Task: estimate the GW (G0W0@PBE) result for trigonal TiSiC<sub>2</sub> in P3m1 (at a pressure of 12 GPa).
Answer: theoretical band gap 1.58 eV

Task: estimate the PBEsol result for monoclinic GaCo<sub>2</sub>LiO<sub>4</sub> in C2/m ((001) in-plane biaxial strain of +2%).
Answer: theoretical band gap 0.00 eV